crystal  system  theory  remark  result
CF₄ at the CH₃-terminated Si(111) surface, one CH₃ per topmost Si  coverage 0.87 per nm², intact  HSE06-D3//r²SCAN+rVV10  not checked against measurements  E_ads (negative for stable adsorption) -0.11 eV
Hf(NEtMe)4 adsorbed on bare α-quartz SiO2(0001), closed by siloxane bridges  coverage 0.70 per nm², intact  rev-vdW-DF2//r²SCAN+rVV10  not checked against measurements  E_ads (negative for stable adsorption) -0.66 eV
HCl/NiSi(111) with mixed Ni/Si termination  -  r²SCAN+rVV10//rev-vdW-DF2  the same calculation in rev-vdW-DF2 missed its lab check  adsorption energy (negative values indicate binding) -0.29 eV
NMe3 adsorbed on amorphous Al2O3 with 7.2 OH per nm²  coverage 0.90 per nm², intact  r²SCAN+rVV10  not checked against measurements; one small patch, and a learned potential made the glass; the surface is metastable, as it has a lower form  E_ads (negative for stable adsorption) -1.41 eV
InMe3 adsorbed on bare monoclinic HfO2(001)  coverage 0.95 per nm², intact  HSE06-D3//r²SCAN+rVV10  not checked against measurements; the surface is metastable, as it has a lower form  E_ads (negative for stable adsorption) -1.74 eV
CH₃CH(CH₃)CH(CH₃)CH₃ on Ru(101̄1)  -  optB88-vdW//rev-vdW-DF2  the same calculation in rev-vdW-DF2 missed its lab check  adsorption energy (negative values indicate binding) -0.89 eV; formation energy relative to CH₄(g) and H₂(g) 2.28 eV
Si₂H₆ on the (110) surface of molybdenum precovered with 6.2 iodine atoms per nm²  1.12 nm² cell  RPBE//rev-vdW-DF2  the same calculation in rev-vdW-DF2 missed its lab check on clean surfaces; it may split as it lands  adsorption energy (negative values indicate binding) 0.22 eV
CO₂/NiAl(110) with mixed Al/Ni termination  -  RPBE//rev-vdW-DF2  the same calculation in rev-vdW-DF2 missed its lab check  adsorption energy (negative values indicate binding) 0.19 eV; formation energy relative to H₂O(g), CH₄(g) and H₂(g) 2.21 eV
OH adsorbed on Si0.5Ge0.5(100), with OH on each dimer's Si and H on its Ge, on alternate sides of the row  coverage 0.82 per nm², intact  RPBE-D3//r²SCAN+rVV10  not checked against measurements; one random arrangement of the alloy; a bond of the surface opens  E_ads (negative for stable adsorption) -2.96 eV